AsHfRbSe (space group Pmmn) | r²SCAN | bulk modulus: 31 GPa
B<sub>2</sub>Ru<sub>5</sub>Ti<sub>2</sub>W (space group P4/mbm) | r²SCAN | bulk modulus: 288 GPa